{"formula": "a free-standing (111) film of 10 cation layers cut from polar orthorhombic (Pca21) ZrO2", "case": "polar axis c, with 1 × (F⁻ added on the positive face and O replaced by F on the negative face) per 46 Å² cell", "xc": "PBEsol on r2SCAN+rVV10 geometries", "remark": "not checked against measurements; the bare film is only metastable", "reaction energy per pair of surface charges added to the bare film, consuming HF and releasing H₂O (negative = favorable) [eV]": -3.790}
{"formula": "H/4H-SiC(0001) at a coverage of one H on every surface Si site", "case": "etch step (*C)3Si• + CF4(g) → (*C)3SiF + CF3(g) (the dangling bond taking F from CF4), 0.98 nm² cell", "xc": "r2SCAN+rVV10", "remark": "on the hexagonally stacked one of this polytype's two terraces", "barrier ZPE correction (referenced to the adsorbed initial state) [eV]": -0.07, "ZPE correction to the transition-state energy relative to the separated reactants [eV]": -0.06, "ZPE correction to E_ads (before reaction) [eV]": 0, "zero-point energy correction to the reaction energy from separated reactants to separated products [eV]": -0.04}